First-principles data

With r²SCAN, we obtain for Si substituting for Al at the Σ5 (310)[001] symmetric tilt grain boundary in CsCl-type RuAl (substituting for Al 2.5 Å from the boundary plane, one solute atom per 0.84 nm²) (remark: not checked against measurements) a segregation energy from substitutional solution in the RuAl bulk (negative when the solute is bound) of -0.28 eV.